Calculated properties

crystal & space group & system & experimental value & functional & remark & result \\
\hline
Ni$_{2}$Si$_{3}$V & Ibam, orthorhombic & - & - & r²SCAN & - & near-Fermi-level density of states (DOS, window half-width ≈ 0.4 eV) 0.480 states/eV per atom; energy relative to the P-4m2 ordering 84.62 meV per atom \\
AsGa$_{7}$Sb$_{6}$ & I-4m2, tetragonal & - & - & r²SCAN & - & density 5.494 g/cm3; ⟨d$_{NN}$⟩ 2.620 Å; a 4.298 Å; unit-cell parameter c 42.34 Å; average of the 4 shortest interatomic distances from the Ga site 2.628 Å \\
Ru$_{8}$W & I4/mmm, tetragonal & - & - & HSE03 & without LO-TO splitting & highest-frequency Γ mode without LO–TO splitting 231 cm⁻¹ \\
Al$_{5}$AsGaN$_{5}$ & P1, triclinic & (001) in-plane biaxial strain of -2.4% & - & PBEsol & - & calculated direct band gap 1.151 eV \\
HgZn3S2Te2 & R3m & - & - & r²SCAN & doubtful: two programs disagree under PBEsol & unit-cell parameter c 41.19 Å \\
In3TeS2 & P-3m1 & - & - & rev-vdW-DF2 & - & average volume per atom 25.5 Å³ per atom \\
Cl$_{2}$O$_{2}$Pb$_{2}$Zn & C2/m, monoclinic & - & - & rev-vdW-DF2 & - & calculated band gap 2.48 eV \\
InAs (indium arsenide) & P6$_{3}$/mmc, hexagonal & - & InAs (phase not stated): band gap 0.36 eV (typical value) & optB88-vdW & - & calculated band gap 0.00 eV \\
C$_{8}$H$_{18}$N$_{2}$O$_{4}$ & C2/m, monoclinic & at a pressure of 4 GPa & - & vdW-DF & - & calculated band gap 4.66 eV \\
ordered BaAu$_{3}$Si$_{0.5}$Ge$_{0.5}$ & P4mm, tetragonal & at a pressure of 4 GPa & - & mBEEF & doubtful: the k-mesh, or the interpolation on it, may be too coarse & near-Fermi-level density of states (DOS, window half-width ≈ 0.2 eV) 0.424 states/eV per atom \\
UPt4Sn & F-43m & - & - & PBEsol & - & average volume per atom 17.9 Å³ per atom \\
ordered GaCl$_{0.5}$Br$_{2.5}$ & Pm, monoclinic & - & - & r2SCAN+D3(BJ) & - & calculated band gap 3.72 eV \\